Simulation summary

At the PBE level, TlCdBr3 [#62] shows a theoretical density of 5.71 g cm⁻³, an E_hull (compound itself excluded from the hull) of 0 meV per atom and a cohesive energy Ec of 2.26 eV/atom.

At the r2SCAN+rVV10 level, Si2O3(OH)2·2H2O [#1] shows a theoretical density of 1.78 g cm⁻³, an E_hull (compound itself excluded from the hull) of 31 meV per atom and a cohesive energy Ec of 4.74 eV/atom.

At the PBE level, Hf2TaVO6 [#2] shows a theoretical density of 8.19 g cm⁻³, an E_hull (compound itself excluded from the hull) of 202 meV per atom and a cohesive energy Ec of 7.19 eV/atom.

At the r2SCAN level, Ho5Tl3 [#193] shows a theoretical density of 10.50 g cm⁻³, an E_hull (compound itself excluded from the hull) of 10 meV per atom and a density of states at the Fermi energy of 1.00 per eV per atom.